r²SCAN on r²SCAN+rVV10 geometries run on dehydrated amorphous SiO₂ with strained, exposed Si sites and 1.4 free OH/nm², surface Si atom (bonded to 4 O, and to N of the adsorbate; 1.0 Å below the adsorbate-free surface's top heavy atom) beside intact adsorbed ZrCp(NMe2)3, surface coverage 0.69 nm⁻² (remark: one small patch, and a learned potential made the glass; the surface is metastable, as it has a lower form; partly dissociated, with a bond stretched by over 18%; at best metastable, as a reacted form is lower) finished: Si Bader charge (ground state) = 3.19 e, net Bader charge of the core-ionized silicon atom, core-hole charge included = 3.23 e
r²SCAN on r²SCAN+rVV10 geometries run on pristine cobalt (0001) substrate, Si atom (bonded to 2 H, and to 3 Co of the surface; one of 2 alike) of intact adsorbed Si2H6, surface coverage 1.19 nm⁻² (remark: partly dissociated, with a bond stretched by over 18%; at best metastable, as a reacted form is lower) finished: Si Bader charge (ground state) = 1.62 e, net Bader charge of the core-ionized silicon atom, core-hole charge included = 0.44 e, change in adsorbate Bader electron population from the ground state to the core-hole state (overestimates electron transfer) = 1.54
r²SCAN on r²SCAN+rVV10 geometries run on bare AlN (101̄0) substrate, Si atom (in H2ISi; bonded to 2 H and I, and to N of the surface) of reacted SiH2I2 (split into H2ISi (on Al and N) and I (on Al)), surface coverage 1.08 nm⁻² (remark: other products may be lower) finished: Si Bader charge (ground state) = 2.53 e, net Bader charge of the core-ionized silicon atom, core-hole charge included = 1.69 e, change in adsorbate Bader electron population from the ground state to the core-hole state (overestimates electron transfer) = 0.43
r²SCAN on r²SCAN+rVV10 geometries run on F–Si(100)(2×1) with one Si–F bond per dimer atom, surface Si atom (bonded to 3 Si, and to N of the adsorbate; 2.7 Å below the adsorbate-free surface's top heavy atom; one of 2 alike) beside reacted NF3 (split into N (on Si) and 3 × F (on Si)), surface coverage 0.85 nm⁻² (remark: other products may be lower) finished: Si Bader charge (ground state) = 0.82 e, net Bader charge of the core-ionized silicon atom, core-hole charge included = -0.37 e
r²SCAN on r²SCAN+rVV10 geometries run on amorphous InGaZnO₄ surface at a coverage of 6.9 OH per nm², Si atom (in Cl2HOSi; bonded to O and 2 Cl, and to O of the surface) of the adsorbed product of the step O-SiCl3* + H2O → O-SiCl2(OH)* + HCl (earlier: SiCl4 binds at O-H and loses Cl as HCl), surface coverage 0.86 nm⁻² (remark: one small patch, and a learned potential made the glass; the surface is metastable, as it has a lower form; the product may have lower forms) finished: Si Bader charge (ground state) = 3.07 e, net Bader charge of the core-ionized silicon atom, core-hole charge included = 2.91 e, change in adsorbate Bader electron population from the ground state to the core-hole state (overestimates electron transfer) = 0.31
r²SCAN on r²SCAN+rVV10 geometries run on bare β-Si3N4(0001), surface Si atom (bonded to 3 N, and to C of the adsorbate; 0.3 Å below the adsorbate-free surface's top heavy atom) beside reacted hexafluoroacetylacetone (enol) (split into C5HF6O2 (on N and Si) and H (on N)), coverage 0.67 per nm² (remark: the surface is metastable, as it has a lower form; other products may be lower) finished: Si Bader charge (ground state) = 2.96 e, net Bader charge of the core-ionized silicon atom, core-hole charge included = 2.62 e
r2SCAN run on 4H-SiC, beryllium–fluorine defect pair (BeSi–FC), 4H structure, net charge +1, at the C position with 4 Si atoms 1.89 Å away and the Si position with 4 C atoms 1.89 to 1.90 Å away finished: mean QTAIM charge q(Si) of 2 atoms 3.5 Å from the centre of the defect = 2.74 e, mean QTAIM charge q(Si) of 2 atoms 3.8 Å from the centre of the defect = 2.72 e, mean QTAIM charge q(C) of 2 atoms 3.9 Å from the centre of the defect = -2.73 e, net atomic charge from Bader analysis for one C atom 4.0 Å from the center of the defect = -2.74 e
r²SCAN on r²SCAN+rVV10 geometries run on F-terminated amorphous HfO₂ (6.7 F nm⁻²), Si atom (in Cl5Si2; bonded to 2 Cl and Si, and to F of the surface) of reacted Si2Cl6 (split into Cl5FSi2 (with F from the slab, on Hf) and Cl (on Hf)), surface coverage 0.84 nm⁻² (remark: one small patch, and a learned potential made the glass; the surface is metastable, as it has a lower form; other products may be lower) finished: Si Bader charge (ground state) = 2.14 e, net Bader charge of the core-ionized silicon atom, core-hole charge included = 1.67 e, change in adsorbate Bader electron population from the ground state to the core-hole state (overestimates electron transfer) = 0.20
r²SCAN on r²SCAN+rVV10 geometries run on bare TiN (100) substrate, Si atom (in Br3Si; bonded to 3 Br, and to Ti of the surface) of reacted SiBr4 (split into Br3Si (on Ti) and Br (on Ti)), surface coverage 0.86 nm⁻² (remark: other products may be lower) finished: Si Bader charge (ground state) = 1.33 e, net Bader charge of the core-ionized silicon atom, core-hole charge included = 0.61 e, change in adsorbate Bader electron population from the ground state to the core-hole state (overestimates electron transfer) = 0.85
r²SCAN on r²SCAN+rVV10 geometries run on clean In₂O₃(111) (bixbyite, space group Ia-3), Si atom (in ClH2Si; bonded to 2 H and Cl, and to O of the surface) of reacted SiH2Cl2 (split into ClH2Si (on O) and Cl (on In)), surface coverage 0.56 nm⁻² (remark: other products may be lower) finished: Si Bader charge (ground state) = 2.82 e, net Bader charge of the core-ionized silicon atom, core-hole charge included = 2.25 e, change in adsorbate Bader electron population from the ground state to the core-hole state (overestimates electron transfer) = 0.33
r²SCAN on r²SCAN+rVV10 geometries run on Si0.5Ge0.5(100)-(2×1), with one H on each dimer atom, surface Si atom (bonded to 2 Si and Ge, and to Al of the adsorbate; 0.1 Å below the adsorbate-free surface's top heavy atom) beside the adsorbed product of the step Si-H* + AlCl3 → Si-AlCl2* + HCl, coverage 0.82 per nm² (remark: one random arrangement of the alloy; the product may have lower forms) finished: Si Bader charge (ground state) = -0.53 e, net Bader charge of the core-ionized silicon atom, core-hole charge included = -1.43 e
r2SCAN run on amorphous SiO₂ capacitor with TiN(001) electrodes and 1.7 excess O atoms per nm², Si atom (bonded to 1 H at 1.50 Å and 3 O at 1.60 to 1.71 Å; bonded to the added H; 2.6 Å into the amorphous SiO2 from the electrode's outer plane) at H on O's site (2.0 Å into the amorphous SiO2 from the electrode's outer plane) in a stack (remark: one small model of the interface) finished: Si Bader charge (ground state) = 3.22 e, on-site electron population difference, core-hole state minus ground state, in bands within ~1 eV of EF = 0.03